Simulation summary

Calculations on CdZn4S5 in I-4m2 (+3% biaxial strain in the (110) plane) with DFT (PBE) yield a me* of 0.15 m_0.
With DFT (PBE), we obtain for Cs2Ag2Br5I in Fmm2 (remark: doubtful) an average nearest-neighbor distance ⟨dNN⟩ of 2.878 Å and a mean distance between the Ag site and its first-shell neighbors of 2.615 Å.